Computed values

Gd [#67] was studied in DFT-r2SCAN, where its net magnetic moment μ equals 0.0 μB per atom. In the lab, Gd (P63/mmc) shows a saturation moment per atom of 7.6 μB (from low-temperature saturation magnetisation).

CrH$_{16}$C$_8$O$_2$Br$_2$ [#2] was studied in r2SCAN+rVV10, where its net magnetic moment μ equals 0.0 μB per atom.

Ba3MnU2S9 [P-3m1] was studied in r2SCAN+rVV10, where its valence-band separation E$_{v1}$ − E$_{v2}$ within the VBM spin channel equals 0.00 eV.

Within DFT-r2SCAN, PtPdLa [#74] is found to have a wavelength of the reflectance dip of 540 nm and a reflectance at the dip of 50 %.

Within DFT-r2SCAN, Pt$_8$LaBaB$_2$ [#191] is found to have a N(E$_F$) with SOC of 0.27 per eV per atom.

Within r2SCAN+rVV10, CsGeH [#11] is found to have a V$_{zz}$ at the Cs nucleus of 6.16 ×10²¹ V/m², an EFG asymmetry (Cs) of 0.37, a size of the Cs NMR quadrupolar coupling C$_Q$ of 0.511 MHz, a frequency of the uppermost Cs NQR line of 0.108 MHz, a V$_{zz}$ at the Ge nucleus of -7.78 ×10²¹ V/m² and an EFG asymmetry (Ge) of 0.22.

langasite-type NbFe$_3$Sr$_3$Si$_2$O$_{14}$ was studied in r2SCAN+U, where its O 2p orbital occupancy per atom equals 5.2 and its occupied O 2p band center relative to the valence band maximum equals -2.30 eV.

NdKSiS$_4$ [#4] was studied in r2SCAN+rVV10, where its second-order elastic constant C$_{44}$ equals 11.2 GPa, its second-order elastic constant C$_{55}$ equals 15.7 GPa, its second-order elastic constant C$_{66}$ equals 16.2 GPa, its second-order elastic constant C$_{15}$ equals -11.2 GPa, its second-order elastic constant C$_{25}$ equals 0.7 GPa and its second-order elastic constant C$_{35}$ equals 0.3 GPa.